Computed values

crystal  case  method  remark  result
vacant N site near the boundary between SiO2 and GaN(1-100)  d = 1.8 Å from interface 2 into GaN, NN: 4 Ga  HSE  one site in one model; this method missed its lab check  isotropic Ga-69 hyperfine coupling of the atom with the most spin (charge state 0) 1408.8 MHz
interstitial hydrogen near the interface between amorphous Al2O3 and the underlying amorphous InGaZnO4  host a-InGaZnO4, depth from interface 1: 4.5 Å, bonded neighbors: 1 O at q = +1, 1 Ga at q = -1  HSE  one site in one model; the H stays a proton, with its electrons on the stack's own atoms; this method missed its lab check  isotropic Ga-69 hyperfine coupling of the atom with the most spin (charge state 0) 2808.0 MHz
interstitial H near the interface of amorphous Al2O3 on β-Ga2O3(-201)  host a-Al2O3, depth from interface 2: 1.1 Å, bonded neighbors: 1 O at q = +1, 1 Ga at q = -1  HSE  one site in one model; the H stays a proton, with its electrons on the stack's own atoms; this method missed its lab check  isotropic Ga-69 hyperfine coupling of the atom with the most spin (charge state 0) 3168.7 MHz
vacant N site near the boundary between Al2O3 and Al0.25Ga0.75N(0001)  6.1 Å inside Al0.25Ga0.75N from its N-polar (000-1) interface with Al2O3 (interface 2), bonded to 1 Al and 3 Ga  HSE  one site in one model; this method missed its lab check  isotropic Ga-69 hyperfine coupling of the atom with the most spin (charge state +2) 66.5 MHz
N vacancy with added F near the interface of pseudomorphic Al0.25Ga0.75N on GaN(0001)  Ga-face GaN(0001)/Al0.25Ga0.75N, interface no. 1, 1.6 Å on the GaN side  HSE  one site in one model; this method missed its lab check  isotropic Ga-69 hyperfine coupling of the atom with the most spin (charge state +1) 1834.0 MHz
vacant N site near the boundary between Al2O3 and GaN(0001)  1.5 Å inside GaN from its Ga-polar (0001) interface with Al2O3 (interface 1), bonded to 4 Ga  HSE  one site in one model; this method missed its lab check  isotropic Ga-69 hyperfine coupling of the atom with the most spin (charge state 0) 978.1 MHz
oxygen vacancy near the a-Al2O3/a-InGa3Zn2O8 interface  d = 5.0 Å from interface 1 into a-InGa3Zn2O8, first shell 2 Ga / 2 Zn  HSE  one site in one model; this method missed its lab check  isotropic Ga-69 hyperfine coupling of the atom with the most spin (charge state +1) 2893.0 MHz
Ga on As's site near the interface of pseudomorphic Al0.25Ga0.75As on GaAs(001)  4.9 Å into the Al0.25Ga0.75As from interface 1, at a site bonded to 1 Al + 3 Ga  HSE  one site in one model; this method missed its lab check  isotropic Ga-69 hyperfine coupling of the atom with the most spin (charge state +1) -93.3 MHz
H-decorated O vacancy near the interface of amorphous Al2O3 on amorphous In3GaZn2O8  a-In3GaZn2O8 side of interface 1, d = 1.3 Å  HSE  one site in one model; the passivant doesn't stay bonded at the defect; this method missed its lab check  isotropic Ga-69 hyperfine coupling of the atom with the most spin (charge state +2) 1736.2 MHz
O on As's site with added H near the interface of Al2O3 on As-terminated In0.5Ga0.5As(001)  4.4 Å below the upper Al2O3/As-terminated In0.5Ga0.5As(001) interface (interface 1), in the In0.5Ga0.5As  HSE  one site in one model; this method missed its lab check  isotropic Ga-69 hyperfine coupling of the atom with the most spin (charge state +1) 1750.0 MHz
oxygen vacancy near the a-HfO2/a-InGa3Zn2O8 interface  d = 5.0 Å from interface 2 into a-InGa3Zn2O8, first shell 2 Ga / 1 In  HSE  one site in one model; this method missed its lab check  isotropic Ga-69 hyperfine coupling of the atom with the most spin (charge state +1) 2809.7 MHz
N vacancy near the Si3N4/polar-GaN interfaces  in GaN, 3.3 Å from interface 2 (GaN (000-1), N face, against Si3N4), 4 Ga neighbours  HSE  one site in one model; this method missed its lab check  isotropic Ga-69 hyperfine coupling of the atom with the most spin (charge state 0) 1886.9 MHz
dangling bond on a Ga atom back-bonded to two As and one O, near the interface between Al2O3 and GaAs(001) terminated by Ga  d = 0.7 Å into GaAs, measured from interface 1 (Al2O3 on the upper, cation-terminated (001) face of GaAs)  HSE  one site in one model; this method missed its lab check  isotropic Ga-69 hyperfine coupling of the atom with the most spin (charge state 0) 2565.1 MHz
oxygen vacancy near the a-HfO2/a-InGaZn4O7 interface  distance to interface 1 = 0.6 Å, in a-InGaZn4O7, nearest neighbors 1 × Ga, 1 × Hf, 1 × Zn  HSE  one site in one model; this method missed its lab check  isotropic Ga-69 hyperfine coupling of the atom with the most spin (charge state +1) 2641.0 MHz